Computed values

Calculations on a neutral Se vacancy in wurtzite CdSe (space group P63mc) (36-atom cell) with LDA yield an average outward displacement of the defect's nearest neighbors of -0.467 Å and a largest host-atom relaxation distance of 0.891 Å.
With PBE, we obtain for neutral V_Sn in orthorhombic Ag6InSn (space group Pmm2) (simulation box of 32 atoms) an average outward displacement of the defect's nearest neighbors of -0.067 Å and a largest host-atom relaxation distance of 0.124 Å.
With PBE+D3(BJ), we obtain for a neutral Ta vacancy in TaMoSSe3 (space group P3m1) (24-atom cell) an average outward displacement of the defect's nearest neighbors of -0.006 Å and a largest host-atom relaxation distance of 0.081 Å.
Calculations on a neutral P vacancy (next to 1 Al and 3 Ga) in AlGaP2 (space group P3m1) (32-atom cell) with PBE yield an average outward displacement of the defect's nearest neighbors of -0.121 Å and a largest host-atom relaxation distance of 0.211 Å.
With PBEsol, we obtain for neutral V_Sc in tetragonal ordered Sc0.5In0.5N (space group P4/nmm) (simulation box of 32 atoms) an average outward displacement of the defect's nearest neighbors of 0.145 Å and a largest host-atom relaxation distance of 0.209 Å.
Calculations on a neutral O vacancy (site 2 of 6) in MgCdSn2O6 (space group Cm) (30-atom cell) with PBE yield an average outward displacement of the defect's nearest neighbors of -0.218 Å and a largest host-atom relaxation distance of 0.787 Å.
With PBE, we obtain for neutral V_N (site 2 of 6) in monoclinic ZnAl6SnN8 (space group Pm) (simulation box of 32 atoms) an average outward displacement of the defect's nearest neighbors of 0.052 Å and a largest host-atom relaxation distance of 0.131 Å.
Calculations on a neutral Fe vacancy in FeSbO4 (space group Cmmm) (24-atom cell) with PBEsol yield an average outward displacement of the defect's nearest neighbors of 0.118 Å and a largest host-atom relaxation distance of 0.217 Å.